Calculated properties

AlLiS2 (space group P3m1)
functional: DFT-PBEsol
E_f: -1.14 eV/atom

AuInSb2 (space group P3m1)
functional: DFT-PBEsol
E_f: 0.11 eV/atom

Al2O3 (space group R3m)
functional: DFT-PBE
E_f: -2.93 eV/atom
measured: Al2O3 (phase not stated): formation enthalpy = -1676 kJ/mol (298.15 K)

BP (space group P-6m2), started as P-6m2
functional: MACE-MPA-0 (machine-learned potential)
remark: doubtful: it includes the strain energy of another functional's geometry
E_f: 0.01 eV/atom
measured: BP (cubic, F-43m): formation enthalpy = -115.5 kJ/mol (298 K)

Cs2LiInBr6 (space group P4/mmm)
functional: revPBE+D3(BJ)
E_f: -1.63 eV/atom

SrAl2PbO6 (space group I-42m)
functional: DFT-PBEsol
E_f: -2.36 eV/atom

AsLiSe2 (space group P4/mmm)
functional: DFT-PBEsol
E_f: -0.49 eV/atom

Fe2P2Sr (space group I4/mmm)
functional: SevenNet-0 (machine-learned potential)
E_f: -0.88 eV/atom

Hf4SSe6Te (space group P3m1)
functional: DFT-PBE
remark: doubtful: it includes the strain energy of another functional's geometry
E_f: -1.36 eV/atom

AlGdO3 (space group Pm-3m)
functional: MACE-MPA-0 (machine-learned potential)
E_f: -3.36 eV/atom
measured: AlGdO3 (perovskite, Pnma): formation enthalpy = -1785 kJ/mol (298 K)

AlN2Sc (space group R-3m)
functional: DFT-r2SCAN
E_f: -1.73 eV/atom

S4SbSnY (space group I-4m2)
functional: DFT-PBE
E_f: -0.87 eV/atom